Computed values

Q: What does r2SCAN+rVV10 with HSE06 band edges give for germanium at the selenium position (Ge<sub>Se</sub>) in 2H-WSe<sub>2</sub> (defect formation energy minimized over growth conditions)?
A: The formation energy with Fermi level at valence band top (charge +2) is 2.93 eV, the formation energy with Fermi level at valence band top (charge +1) is 2.47 eV, the formation energy with Fermi level at valence band top (charge 0) is 2.20 eV, the formation energy with Fermi level at valence band top (charge -1) is 2.67 eV and the formation energy with Fermi level at valence band top (charge -2) is 3.76 eV.

Q: What does r2SCAN with HSE06 band edges give for a zinc-site vacancy (V<sub>Zn</sub>) in Zn<sub>2</sub>BeO<sub>3</sub> [Imm2, no. 44] (defect formation energy minimized over growth conditions)?
A: The formation energy with Fermi level at valence band top (charge +2) is 3.01 eV, the formation energy with Fermi level at valence band top (charge -1) is 4.80 eV and the formation energy with Fermi level at valence band top (charge -2) is 6.56 eV.

Q: What does r2SCAN with HSE06 band edges give for S on P's site in α-ZnP2 [P43212] (site 8b at 0.01 0.02 0.37, in the growth that favours it most)?
A: The formation energy with Fermi level at valence band top (charge +1) is 0.36 eV, the formation energy with Fermi level at valence band top (charge 0) is 1.83 eV and the formation energy with Fermi level at valence band top (charge -1) is 3.51 eV.

Q: What does r2SCAN with HSE06 band edges give for N on O's site in Y3CuO6 [P-1] (site 2i at 0.15 0.29 0.39, in equilibrium with the phases into which the crystal would decompose)?
A: The formation energy with Fermi level at valence band top (charge +3) is 1.76 eV, the formation energy with Fermi level at valence band top (charge +2) is 2.11 eV, the formation energy with Fermi level at valence band top (charge 0) is 5.62 eV and the formation energy with Fermi level at valence band top (charge -1) is 7.63 eV.